Calculated properties

r2SCAN+rVV10 run on Pt cluster of 2 atoms on the hydroxylated α-Al2O3(0001) surface, with 15.3 bridging OH per nm², most favorable adsorption geometry found, cluster unreacted with the surface (remark: this method missed its lab check) finished: per-atom dissociation energy of the supported cluster into isolated adatoms = 0.91 eV, energy cost of splitting off one atom as an isolated adatom = 1.81 eV, energy per atom above the bulk-metal reference = 3.22 eV, cohesive energy per atom of the adsorbed cluster, including its bonding to the surface, vs. free atoms (positive = bound) = 2.89 eV
r2SCAN+rVV10 run on 3-atom Al cluster on the bare, p(2×2)-reconstructed Si(100) surface with buckled dimers, most favorable adsorption geometry found, cluster unreacted with the surface (remark: this method missed its lab check) finished: per-atom dissociation energy of the supported cluster into isolated adatoms = 0.63 eV, energy cost of splitting off one atom as an isolated adatom = 0.58 eV, energy per atom above the bulk-metal reference = -0.17 eV, cohesive energy per atom of the adsorbed cluster, including its bonding to the surface, vs. free atoms (positive = bound) = 3.91 eV
r2SCAN+rVV10 run on a 6-atom Co cluster on bare RuO2(110), lowest form found, unreacted with the surface (remark: this method missed its lab check; the slab's magnetism may be an artefact) finished: per-atom dissociation energy of the supported cluster into isolated adatoms = 0.48 eV, energy cost of splitting off one atom as an isolated adatom = 0.47 eV, cohesive energy per atom of the adsorbed cluster, including its bonding to the surface, vs. free atoms (positive = bound) = 4.15 eV
r2SCAN+rVV10 run on Cu_6 supported on bare W2N(001) with the tetragonal β-Mo2N structure, most favorable adsorption geometry found, cluster unreacted with the surface (remark: this method missed its lab check; the program warned about an electronic state; the slab's magnetism may be an artefact; the surface is metastable, as it has a lower form; the flat form isn't level) finished: per-atom dissociation energy of the supported cluster into isolated adatoms = 0.09 eV, energy cost of splitting off one atom as an isolated adatom = -0.01 eV
r2SCAN+rVV10 run on tungsten cluster (n = 5) on a monolayer MoTe2 support, most favorable adsorption geometry found, cluster unreacted with the surface (remark: this method missed its lab check; an atom lies within the surface; includes the cost of raising sunken adatoms to the surface; rests on an intact structure that is metastable against reacting with the surface) finished: per-atom dissociation energy of the supported cluster into isolated adatoms = -0.32 eV, energy cost of splitting off one atom as an isolated adatom = 0.96 eV
r2SCAN+rVV10 run on a 4-atom Rh cluster on Ti(0001), lowest form found, unreacted with the surface (remark: this method missed its lab check; the slab's magnetism may be an artefact) finished: per-atom dissociation energy of the supported cluster into isolated adatoms = 0.25 eV, energy cost of splitting off one atom as an isolated adatom = 0.35 eV, energy per atom above the bulk-metal reference = -0.77 eV, cohesive energy per atom of the adsorbed cluster, including its bonding to the surface, vs. free atoms (positive = bound) = 6.55 eV, binding energy relative to separate adsorbed clusters of 2 and 2 atoms (positive if bound) = 0.28 eV
HSE06+D3(BJ)//r2SCAN+rVV10 run on 2-atom Co cluster on the bare, p(2×2)-reconstructed Ge(100) surface with buckled dimers, most stable isomer identified, with any surface reaction (remark: the same calculation in r2SCAN+rVV10 missed its lab check; an atom lies within the surface; it reacts with the surface, and a lower structure may well be missing) finished: per-atom dissociation energy of the supported cluster into isolated adatoms = 0.85 eV, cohesive energy per atom of the adsorbed cluster, including its bonding to the surface, vs. free atoms (positive = bound) = 2.42 eV
GGA-PBEsol run on a 2-atom Pd cluster on bare GaN(10-10), lowest form found, unreacted with the surface (remark: the same calculation in r2SCAN+rVV10 missed its lab check) finished: per-atom dissociation energy of the supported cluster into isolated adatoms = 0.21 eV, energy cost of splitting off one atom as an isolated adatom = 0.42 eV, energy per atom above the bulk-metal reference = 1.35 eV, cohesive energy per atom of the adsorbed cluster, including its bonding to the surface, vs. free atoms (positive = bound) = 3.09 eV
RPBE run on a 6-atom In cluster on Mo(110), lowest form found, unreacted with the surface (remark: the same calculation in r2SCAN+rVV10 missed its lab check; a larger cell may hold a lower, longer shape) finished: per-atom dissociation energy of the supported cluster into isolated adatoms = 0.14 eV, energy cost of splitting off one atom as an isolated adatom = 0.18 eV, cohesive energy per atom of the adsorbed cluster, including its bonding to the surface, vs. free atoms (positive = bound) = 2.71 eV, binding energy relative to separate adsorbed clusters of 4 and 2 atoms (positive if bound) = 0.17 eV, binding energy relative to separate adsorbed clusters of 3 and 3 atoms (positive if bound) = 0.25 eV
rev-vdW-DF2 run on Cu_5/GaAs(110) (clean surface), most favorable adsorption geometry found, cluster unreacted with the surface (remark: the same calculation in r2SCAN+rVV10 missed its lab check; may include a change of the surface itself; an atom lies within the surface) finished: per-atom dissociation energy of the supported cluster into isolated adatoms = 0.69 eV, energy per atom above the bulk-metal reference = 0.82 eV, cohesive energy per atom of the adsorbed cluster, including its bonding to the surface, vs. free atoms (positive = bound) = 2.78 eV, binding energy relative to separate adsorbed clusters of 3 and 2 atoms (positive if bound) = 0.73 eV
GGA-PBEsol run on Pt(111)-supported Al4 cluster, most favorable adsorption geometry found, cluster unreacted with the surface (remark: the same calculation in r2SCAN+rVV10 missed its lab check; a larger cell may hold a lower, longer shape; rests on an intact structure that is metastable against reacting with the surface) finished: per-atom dissociation energy of the supported cluster into isolated adatoms = -0.09 eV, energy cost of splitting off one atom as an isolated adatom = -0.17 eV, energy per atom above the bulk-metal reference = -1.28 eV, cohesive energy per atom of the adsorbed cluster, including its bonding to the surface, vs. free atoms (positive = bound) = 5.09 eV, binding energy relative to separate adsorbed clusters of 2 and 2 atoms (positive if bound) = -0.17 eV
GGA-PBEsol run on 4-atom Mo nucleus on a substrate-free MoS2 monolayer with one S vacancy for every 16 top S sites, most favorable adsorption geometry found, cluster unreacted with the surface (remark: the same calculation in r2SCAN+rVV10 missed its lab check; each separated part has a vacancy of its own; rests on an intact structure that is metastable against reacting with the surface) finished: per-atom dissociation energy of the supported cluster into isolated adatoms = 0.35 eV, energy cost of splitting off one atom as an isolated adatom = 0.94 eV, binding energy relative to separate adsorbed clusters of 2 and 2 atoms (positive if bound) = 0.20 eV
GGA-PBEsol run on a 4-atom Co cluster on graphene, lowest form found, unreacted with the surface (remark: the same calculation in r2SCAN+rVV10 missed its lab check) finished: per-atom dissociation energy of the supported cluster into isolated adatoms = 1.38 eV, energy cost of splitting off one atom as an isolated adatom = 2.08 eV, energy per atom above the bulk-metal reference = 2.68 eV, cohesive energy per atom of the adsorbed cluster, including its bonding to the surface, vs. free atoms (positive = bound) = 3.14 eV, binding energy relative to separate adsorbed clusters of 2 and 2 atoms (positive if bound) = 2.91 eV
RPBE run on clean Ti-terminated TiN(111) surface with an adsorbed Pd_2 cluster, most favorable adsorption geometry found, cluster unreacted with the surface (remark: the same calculation in r2SCAN+rVV10 missed its lab check; the program warned about an electronic state; the slab's magnetism may be an artefact) finished: per-atom dissociation energy of the supported cluster into isolated adatoms = 0.04 eV, energy cost of splitting off one atom as an isolated adatom = 0.09 eV
GGA-PBEsol run on Ta_6 on monolayer h-BN, most favorable adsorption geometry found, cluster unreacted with the surface (remark: the same calculation in r2SCAN+rVV10 missed its lab check) finished: per-atom dissociation energy of the supported cluster into isolated adatoms = 4.91 eV, energy cost of splitting off one atom as an isolated adatom = 6.03 eV, energy per atom above the bulk-metal reference = 3.06 eV, cohesive energy per atom of the adsorbed cluster, including its bonding to the surface, vs. free atoms (positive = bound) = 5.87 eV, binding energy relative to separate adsorbed clusters of 4 and 2 atoms (positive if bound) = 6.91 eV, binding energy relative to separate adsorbed clusters of 3 and 3 atoms (positive if bound) = 4.40 eV
GGA-PBEsol run on a 3-atom Al cluster on bare WC(0001), ending in W, lowest form found, unreacted with the surface (remark: the same calculation in r2SCAN+rVV10 missed its lab check) finished: per-atom dissociation energy of the supported cluster into isolated adatoms = 0.87 eV, energy cost of splitting off one atom as an isolated adatom = 1.65 eV, energy per atom above the bulk-metal reference = -0.49 eV, cohesive energy per atom of the adsorbed cluster, including its bonding to the surface, vs. free atoms (positive = bound) = 4.30 eV
rev-vdW-DF2 run on Ti_3/AlN(10-10) (clean surface), most favorable adsorption geometry found, cluster unreacted with the surface (remark: the same calculation in r2SCAN+rVV10 missed its lab check; its magnetic state differs between methods; the flat form isn't level) finished: per-atom dissociation energy of the supported cluster into isolated adatoms = 0.43 eV, energy per atom above the bulk-metal reference = 0.91 eV, cohesive energy per atom of the adsorbed cluster, including its bonding to the surface, vs. free atoms (positive = bound) = 4.48 eV
GGA-PBEsol run on a 4-atom Mo cluster on α-cristobalite SiO2(101) with 2.4 OSiMe3 and 2.4 OH per nm², lowest form found, unreacted with the surface (remark: the same calculation in r2SCAN+rVV10 missed its lab check; an atom lies within the surface; may include a change of the surface itself; rests on an intact structure that is metastable against reacting with the surface) finished: per-atom dissociation energy of the supported cluster into isolated adatoms = 3.26 eV
rev-vdW-DF2 run on a 3-atom Ru cluster on bare bixbyite In2O3(111), lowest form found, including any reaction with the surface (remark: the same calculation in r2SCAN+rVV10 missed its lab check; it reacts with the surface, and a lower structure may well be missing) finished: per-atom dissociation energy of the supported cluster into isolated adatoms = 0.93 eV, energy per atom above the bulk-metal reference = 1.90 eV, cohesive energy per atom of the adsorbed cluster, including its bonding to the surface, vs. free atoms (positive = bound) = 5.26 eV
rev-vdW-DF2 run on platinum cluster (n = 3) on a monolayer WSe2 support, most favorable adsorption geometry found, cluster unreacted with the surface (remark: the same calculation in r2SCAN+rVV10 missed its lab check; the program warned about an electronic state) finished: per-atom dissociation energy of the supported cluster into isolated adatoms = 0.77 eV, energy cost of splitting off one atom as an isolated adatom = 1.84 eV, energy per atom above the bulk-metal reference = 2.46 eV, cohesive energy per atom of the adsorbed cluster, including its bonding to the surface, vs. free atoms (positive = bound) = 3.44 eV
r2SCAN+rVV10 run on adsorbed Ta2 cluster on otherwise adsorbate-free wurtzite ZnO(10-10), most stable isomer identified, with any surface reaction (remark: this method missed its lab check; it reacts with the surface, and a lower structure may well be missing) finished: per-atom dissociation energy of the supported cluster into isolated adatoms = 0.99 eV, energy per atom above the bulk-metal reference = -0.40 eV, cohesive energy per atom of the adsorbed cluster, including its bonding to the surface, vs. free atoms (positive = bound) = 8.70 eV
GGA-PBEsol run on Bi_5 adsorbed on the (2×2) O(hcp)/Ru(0001) surface at 0.25 ML O coverage, most favorable adsorption geometry found, cluster unreacted with the surface (remark: the same calculation in r2SCAN+rVV10 missed its lab check; a larger cell may hold a lower, longer shape) finished: per-atom dissociation energy of the supported cluster into isolated adatoms = -0.23 eV, energy cost of splitting off one atom as an isolated adatom = -0.34 eV, cohesive energy per atom of the adsorbed cluster, including its bonding to the surface, vs. free atoms (positive = bound) = 3.83 eV, binding energy relative to separate adsorbed clusters of 3 and 2 atoms (positive if bound) = -0.87 eV
r2SCAN+rVV10 run on 6-atom nickel nucleus on clean θ-TaN(0001) (Ta-terminated), most favorable adsorption geometry found, cluster unreacted with the surface (remark: this method missed its lab check; the program warned about an electronic state; the slab's magnetism may be an artefact) finished: per-atom dissociation energy of the supported cluster into isolated adatoms = 0.15 eV, energy cost of splitting off one atom as an isolated adatom = 0.44 eV, energy per atom above the bulk-metal reference = -0.27 eV, cohesive energy per atom of the adsorbed cluster, including its bonding to the surface, vs. free atoms (positive = bound) = 5.12 eV, binding energy relative to separate adsorbed clusters of 4 and 2 atoms (positive if bound) = 0.68 eV, binding energy relative to separate adsorbed clusters of 3 and 3 atoms (positive if bound) = 0.63 eV
rev-vdW-DF2 run on supported Cu_6 cluster on 1L PtSe2 (1T polytype), most favorable adsorption geometry found, cluster unreacted with the surface (remark: the same calculation in r2SCAN+rVV10 missed its lab check) finished: per-atom dissociation energy of the supported cluster into isolated adatoms = 0.61 eV, energy cost of splitting off one atom as an isolated adatom = 1.08 eV, energy per atom above the bulk-metal reference = 1.17 eV, cohesive energy per atom of the adsorbed cluster, including its bonding to the surface, vs. free atoms (positive = bound) = 2.43 eV, binding energy relative to separate adsorbed clusters of 4 and 2 atoms (positive if bound) = 1.75 eV